Computed values

At the r2SCAN-D4//ωB97X-D3(BJ) level, the gas-phase dissociative electron attachment e⁻ + Ru(allyl)Cl(CO)2 → Ru(allyl)(CO)2 + Cl⁻ (remark: not checked against measurements) shows a thermodynamic energy threshold E_thr at 0 K of -0.37 eV. According to ωB97M-V//ωB97X-D3(BJ), the gas-phase dissociative ionization e⁻ + WO2(OH)(OtBu) → WO2(OtBu) + OH⁺ + 2 e⁻ (remark: not checked against measurements) has a thermodynamic energy threshold E_thr at 0 K of 18.03 eV.